Simulation summary

According to PBE0-D3(BJ)//ωB97X-D3(BJ), the gas-phase DEA reaction WSCl₂ + e⁻ → WCl₂⁻ + S (remark: not checked against measurements; a ground state's spin is unsure) has a thermochemical onset at 0 K of 3.73 eV.
According to ωB97M-V//ωB97X-D3(BJ), the reactant complex of the gas-phase ligand exchange CoCp2 + AlCl3 → CoCpCl + AlCpCl2 (doublet) (remark: not checked against measurements) has a relative enthalpy ΔH at 298 K (isolated reactants taken as zero) of -84.2 kJ/mol.
According to DFT (r2SCAN), the 19 non-hydroxyl O atoms (those within 4 Å of the defect) at an O vacancy holding two H (charge +2; as one H on metal and a hydroxyl; the missing O was bonded to 1 Ga and 3 Zn; nearest metals Zn at 1.8 Å, Zn at 1.9 Å, Zn at 2.7 Å, Ga at 3.1 Å and In at 3.4 Å) in amorphous InGaZnO₄ (a-InGaZnO₄) (remark: not checked against measurements; a learned potential made the glass; without the cell's charged background, about 0.2 eV higher per unit of positive charge) has a mean initial-state ΔEB(O 1s) relative to the same atoms with no defect of 0.12 eV.
At the r2SCAN ΔSCF on HSE06 geometries level, an Al atom (bonded to 5 O at 1.82 to 1.97 Å; 1.6 Å from the defect's centre; 0.1 Å into the amorphous HfO2 from the interface) at an O vacancy (charge +1; spin moment 1 μB; 1.7 Å into the amorphous HfO2 from the interface) in a stack of amorphous Al₂O₃ with an amorphous HfO₂ overlayer (remark: atoms' shifts narrowly missed their lab check; one small model of the interface; the mean of any spin-split line; includes a wider rearrangement of the stack; the carrier is trapped on other atoms nearby; the frozen core made Al's shifts 12% off in test molecules; the band offset between the layers probably has the wrong sign) shows a core-level shift (CLS) of Al 2p from its mean binding energy inside the pristine (defect-free) amorphous Al₂O₃ of 0.45 eV.